Simulation summary

* PbBr2, sheet: optB88-vdW (remark: doubtful) hole effective mass mh* harmonically averaged over directions 2.865 m_0
* ordered Mg0.5Zn0.5O (R-3m, #166), -3% uniaxial strain along [0001]: HSE06@PBE theoretical band-gap energy 4.62 eV; vs observed: Mg0.5Zn0.5O (alloy): band gap = 4.5 eV (film)